Simulation summary

optB88-vdW//r²SCAN+rVV10 gives the reaction Mn(EtCp)2 → Mn(EtCp)* + EtCp* (Mn(EtCp)2 = bis(ethylcyclopentadienyl)manganese) on clean Ru(0001) (1.01 nm² surface unit cell) (remark: not checked against measurements; the gas's spin state is unsure) a reaction energy (from the separated reactants to the adsorbed products) of -5.06 eV. ωB97M-V//r²SCAN+rVV10 predicts that the reaction Mo(CO)6 → Mo(CO)5* + CO at a full inhibitor layer of (dimethylamino)dimethyl(octyl)silane (bound by SiMe2(nOct)(NMe2) + H* → SiC10H23* + C2H7N; 2.8 per nm²) on a-SiO2 with a surface OH coverage of 4.1 per nm² (1.45 nm² surface unit cell) (remark: not checked against measurements; one patch of a glass that a learned potential made; the slab has a lower form) has a reaction energy (from the separated reactants to the adsorbed products) of 1.67 eV. r²SCAN+rVV10 gives the reaction [O]* + MoF6 → F* + [O]MoF5* at a full inhibitor layer of acetic acid (bound by AcOH → C2H3O* + O* + ½ H2; 3.9 per nm²) on clean Mo(110) (1.54 nm² surface unit cell) (remark: not checked against measurements; other bonds change too) a reaction energy (from the separated reactants to the adsorbed products) of -2.22 eV. rev-vdW-DF2//r²SCAN+rVV10 predicts that the reaction [C8H17O3P]H* + MoO2Cl2 → [C8H17O3P]MoOCl2(OH)* at a full inhibitor layer of octylphosphonic acid (bound by OctPO3H2 → PC8H18O3* + ½ H2; 5.0 per nm²) on TiN (100), bare (1.78 nm² surface unit cell) (remark: not checked against measurements) has a reaction energy (from the separated reactants to the adsorbed products) of -1.09 eV. r²SCAN+rVV10 predicts that the reaction O-[C4H12NSi]* + Hf(NO3)4 → O-Hf(NO3)3* + [C4H12NSi]NO3 at a full inhibitor layer of bis(dimethylamino)dimethylsilane (bound by SiMe2(NMe2)2 + H* → SiC4H12N* + C2H7N; 1.7 per nm²) on a-HfO2 with a surface OH coverage of 6.7 per nm² (1.19 nm² surface unit cell) (remark: not checked against measurements; one patch of a glass that a learned potential made) has a reaction energy (from the separated reactants to the adsorbed products) of -0.34 eV and a reaction energy (from the separated reactants to the separated products) of -0.07 eV. rev-vdW-DF2//r²SCAN+rVV10 predicts that the reaction [C6H6N]* + Ta(NtBu)(NMe2)3 → NMe2* + [C6H6N]Ta(NtBu)(NMe2)2 (Ta(NtBu)(NMe2)3 = (tert-butylimido)tris(dimethylamido)tantalum) at a full inhibitor layer of aniline (bound by aniline → C6H6N* + ½ H2; 5.4 per nm²) on clean Cu(111) (1.48 nm² surface unit cell) (remark: not checked against measurements; a surface atom is drawn up, over an unknown barrier) has a reaction energy (from the separated reactants to the adsorbed products) of 0.44 eV and a reaction energy (from the separated reactants to the separated products) of 1.62 eV.